Computed values

HSE06+SOC run on BaSrHf2O6 (space group No. 121), conduction electrons finished: Seebeck coefficient at 600 K (doping 1e+18 per cm³) = -591 μV/K, Seebeck coefficient at 600 K (doping 1e+19 per cm³) = -394 μV/K, Seebeck coefficient at 600 K (doping 1e+20 per cm³) = -211 μV/K, Seebeck coefficient at 600 K (doping 1e+21 per cm³) = -85 μV/K